Calculations on a neutral Mg vacancy in MgPt3 in Pm-3m with DFT-r2SCAN yield a change in total cell magnetization due to one vacancy of 0.00 μ_B.

Calculations on a neutral missing Al atom in orthorhombic YAg7Al5 in Imm2 with DFT-r2SCAN yield a change in total cell magnetization due to one vacancy of 0.00 μ_B.

Calculations on a neutral missing O atom in YAP (yttrium orthoaluminate) with DFT-HSE06 yield a change in total cell magnetization due to one vacancy of 0.00 μ_B.

With DFT-r2SCAN, we obtain for a neutral S vacancy in perovskite CaZrS3 in Pnma (remark: unsure) a change in total cell magnetization due to one vacancy of 0.00 μ_B.